[r²SCAN+U] Mn3SiO4F2 (Pnma), (010) surface, ending in Mn over F: specific surface energy = 0.9 J m-2